Computed values

Crystal	Case	Functional	Remark	Result
Cl-covered Si0.5Ge0.5(100)(2×1) (two Cl per dimer, one on each atom)	one impact of a neutral 35 eV Ar atom, normal incidence, aim point 0.1 Å from the highest-lying Si, line–atom distances 0.64 Å (Cl, 1.9 Å above top) and 0.10 Å (Si, at top), 0 K slab, depth = distance below the highest host atom, negative when above	r²SCAN molecular dynamics	one trajectory, not a mean	nearest-neighbor distance dNN of the projectile at 35 fs 2.70 Å; nearest-neighbor distance dNN of the projectile at 45.8 fs 2.23 Å; nearest-neighbor distance dNN of the projectile at 113.7 fs 2.82 Å; nearest-neighbor distance dNN of the projectile at 233.3 fs 3.29 Å; nearest-neighbor distance dNN of the projectile at 329.3 fs 2.78 Å; nearest-neighbor distance dNN of the projectile at 395.3 fs 3.96 Å
α-quartz SiO2(0001) with 9.7 geminal silanols per nm² after 6.3 OH per nm² were exchanged for Cl	one impact of a neutral 25 eV Ar atom, normally incident, aim offset 0.1 Å from the highest Si atom, line passing Cl (2.7 Å above the top) at 1.97 Å and H (1.7 Å above the top) at 1.32 Å, slab 0 K, depth origin at the host's highest atom, increasing downward, negative above	r²SCAN molecular dynamics	one trajectory, not a mean	nearest-neighbor distance dNN of the projectile at 382.4 fs 4.06 Å
bare (100)-oriented TiN surface	one impact of a neutral 25 eV Xe atom, along the normal, targeting a point 0.1 Å from the highest Ti, on a line 0.10 Å from Ti 0.2 Å under the top and 0.10 Å from N 2.2 Å under the top, slab at 0 K, depths under the host's highest atom (negative = above)	r²SCAN molecular dynamics	one trajectory, not a mean	nearest-neighbor distance dNN of the projectile at 1.3 fs 4.65 Å; nearest-neighbor distance dNN of the projectile at 11.6 fs 4.03 Å; nearest-neighbor distance dNN of the projectile at 22.3 fs 3.37 Å; nearest-neighbor distance dNN of the projectile at 33 fs 2.72 Å; nearest-neighbor distance dNN of the projectile at 44.1 fs 2.11 Å; nearest-neighbor distance dNN of the projectile at 51.8 fs 1.93 Å
Mo(110) + 0.5 ML O (3-fold hollow, 2×1)	one impact of a neutral 50 eV Ar atom, incident at 30° from the normal, on a line that passes 0.18 Å from Mo at the top and 1.82 Å from O 1.1 Å above the top, slab at 0 K, depths below the host's highest atom, negative above it	r²SCAN molecular dynamics	one trajectory, not a mean	nearest-neighbor distance dNN of the projectile at 0.8 fs 3.51 Å; nearest-neighbor distance dNN of the projectile at 5 fs 3.25 Å; nearest-neighbor distance dNN of the projectile at 9.2 fs 3.11 Å; nearest-neighbor distance dNN of the projectile at 13.4 fs 2.74 Å; nearest-neighbor distance dNN of the projectile at 17.6 fs 2.10 Å; nearest-neighbor distance dNN of the projectile at 22.8 fs 1.45 Å
initially bare Si(100), with buckled dimers (p(2×2)), after adding 13.5 F per nm²	one impact of a neutral 15 eV Ar atom, incident along the normal, aimed at a point 0.1 Å from the highest atom, which is F, on a line that passes 0.10 Å from F 1.0 Å above the top and 1.01 Å from Si 0.2 Å below the top, slab at 0 K, depths below the host's highest atom, negative above it	r²SCAN molecular dynamics	one trajectory, not a mean	nearest-neighbor distance dNN of the projectile at 1.3 fs 3.24 Å; nearest-neighbor distance dNN of the projectile at 8.9 fs 2.59 Å; nearest-neighbor distance dNN of the projectile at 16.7 fs 1.98 Å; nearest-neighbor distance dNN of the projectile at 23.9 fs 1.69 Å; nearest-neighbor distance dNN of the projectile at 27.8 fs 1.77 Å; nearest-neighbor distance dNN of the projectile at 55.4 fs 2.70 Å
surface-fluorinated monoclinic HfO2(-111) (F areal density 18.3 nm⁻²)	one impact of a neutral 75 eV Ar atom, incidence ⊥ surface, F 1.14 Å off the incident axis at height 1.0 Å, Hf 1.30 Å off it at depth 0.5 Å, slab T = 0 K, depth from the top host atom (+ below, − above)	r²SCAN molecular dynamics	one trajectory, not a mean	nearest-neighbor distance dNN of the projectile at 22.3 fs 1.73 Å; nearest-neighbor distance dNN of the projectile at 23.3 fs 1.73 Å; nearest-neighbor distance dNN of the projectile at 102.3 fs 2.11 Å; nearest-neighbor distance dNN of the projectile at 356.9 fs 2.52 Å; nearest-neighbor distance dNN of the projectile at 578.7 fs 2.51 Å; nearest-neighbor distance dNN of the projectile at 806.3 fs 3.32 Å
bare amorphous Al2O3	one impact of a neutral 5 eV H atom, incident along the normal, on a line that passes 0.79 Å from O 0.6 Å below the top and 0.88 Å from Al 1.2 Å below the top, slab at 0 K, depths below the host's highest atom, negative above it	r²SCAN molecular dynamics	one trajectory, not a mean; a learned potential made the glass	nearest-neighbor distance dNN of the projectile at 0.3 fs 2.82 Å; nearest-neighbor distance dNN of the projectile at 2.3 fs 2.22 Å; nearest-neighbor distance dNN of the projectile at 4.3 fs 1.65 Å; nearest-neighbor distance dNN of the projectile at 6.4 fs 1.18 Å; nearest-neighbor distance dNN of the projectile at 9.1 fs 0.95 Å; nearest-neighbor distance dNN of the projectile at 10.1 fs 0.97 Å
monolayer of WSe2	one impact of a neutral 25 eV Ar atom, incident along the normal, aimed at a point 0.1 Å from the highest W atom, on a line that passes 1.84 Å from Se at the top and 1.87 Å from Se at the top, slab at 0 K, depths below the host's highest atom, negative above it	r²SCAN molecular dynamics	one trajectory, not a mean	nearest-neighbor distance dNN of the projectile at 45.4 fs 1.94 Å; nearest-neighbor distance dNN of the projectile at 63.8 fs 2.78 Å; nearest-neighbor distance dNN of the projectile at 77 fs 3.29 Å; nearest-neighbor distance dNN of the projectile at 89.3 fs 3.61 Å; nearest-neighbor distance dNN of the projectile at 101.4 fs 3.89 Å; nearest-neighbor distance dNN of the projectile at 113.5 fs 4.19 Å
(0001) surface of β-Si3N4 bearing 6.0 NH2 and 6.0 NH per nm²	one impact of a neutral 50 eV Ar atom, incident along the normal, on a line that passes 1.55 Å from H 0.1 Å above the top and 0.40 Å from H 0.8 Å below the top, slab at 0 K, depths below the host's highest atom, negative above it	r²SCAN molecular dynamics	one trajectory, not a mean	nearest-neighbor distance dNN of the projectile at 0.8 fs 2.99 Å; nearest-neighbor distance dNN of the projectile at 5 fs 2.46 Å; nearest-neighbor distance dNN of the projectile at 9.2 fs 2.02 Å; nearest-neighbor distance dNN of the projectile at 13.4 fs 1.67 Å; nearest-neighbor distance dNN of the projectile at 17.7 fs 1.49 Å; nearest-neighbor distance dNN of the projectile at 20.3 fs 1.55 Å
single-layer WS2 nanosheet	one impact of a neutral 25 eV Ar atom, incidence: normal, aim offset: 0.1 Å from center of widest top-layer gap, impact parameters: 1.73 Å (S, top) and 1.87 Å (S, top), slab: 0 K, depth origin: highest host atom (negative = above)	r²SCAN molecular dynamics	one trajectory, not a mean	nearest-neighbor distance dNN of the projectile at 1.2 fs 3.70 Å; nearest-neighbor distance dNN of the projectile at 7.1 fs 3.14 Å; nearest-neighbor distance dNN of the projectile at 13.1 fs 2.63 Å; nearest-neighbor distance dNN of the projectile at 19.3 fs 2.22 Å; nearest-neighbor distance dNN of the projectile at 26.5 fs 2.01 Å; nearest-neighbor distance dNN of the projectile at 39.7 fs 2.22 Å
GaN(0001) partially Cl-terminated, 3 Cl to every 4 top-layer Ga	one impact of a neutral 15 eV Ar atom, perpendicular impact 0.1 Å from the topmost atom (Cl), trajectory 0.13 Å from Cl at +2.1 Å relative to the top and 0.40 Å from Ga at the top, substrate T = 0 K, depth referenced to the highest host atom, negative values above it	r²SCAN molecular dynamics	one trajectory, not a mean	nearest-neighbor distance dNN of the projectile at 1.3 fs 3.69 Å; nearest-neighbor distance dNN of the projectile at 8.9 fs 3.04 Å; nearest-neighbor distance dNN of the projectile at 16.6 fs 2.40 Å; nearest-neighbor distance dNN of the projectile at 25.1 fs 1.86 Å; nearest-neighbor distance dNN of the projectile at 29.7 fs 1.78 Å; nearest-neighbor distance dNN of the projectile at 54.2 fs 2.46 Å
bare Ru(0001)	one impact of a neutral 50 eV Ar atom, incident along the normal, on a line that passes 0.77 Å from Ru at the top and 1.30 Å from Ru 2.0 Å below the top, slab at 0 K, depths below the host's highest atom, negative above it	r²SCAN molecular dynamics	one trajectory, not a mean	nearest-neighbor distance dNN of the projectile at 24.4 fs 1.52 Å; nearest-neighbor distance dNN of the projectile at 31.5 fs 1.67 Å; nearest-neighbor distance dNN of the projectile at 48.6 fs 2.30 Å; nearest-neighbor distance dNN of the projectile at 63.4 fs 2.90 Å; nearest-neighbor distance dNN of the projectile at 70.6 fs 3.28 Å; nearest-neighbor distance dNN of the projectile at 85 fs 4.25 Å